{"compound": "the reaction Zn(C2H5)2* → Zn(C2H5)* + C2H5* on Ru(0001) precovered with 11.8 F per nm²", "system": "1.02 nm² cell", "method": "r2SCAN+rVV10//rev-vdW-DF2", "remark": "the same calculation in rev-vdW-DF2 missed its lab check on clean surfaces' barriers; only an estimate, as no saddle converged; a reactant or product has no intact minimum", "apparent activation energy relative to the gas-phase reactant [eV]": -2.30}
{"compound": "reaction MoO2(acac)2* → MoO(acac)2* + O* on Mo(110) precovered with 1.1 acac per nm²", "system": "1.75 nm² cell, acac: acetylacetonate", "method": "optB88-vdW//rev-vdW-DF2", "remark": "the same calculation in rev-vdW-DF2 missed its lab check on clean surfaces' barriers; the saddle has no imaginary mode on a rigid slab; the search may have missed a lower arrangement of the layer", "apparent activation energy relative to the gas-phase reactant [eV]": -5.82}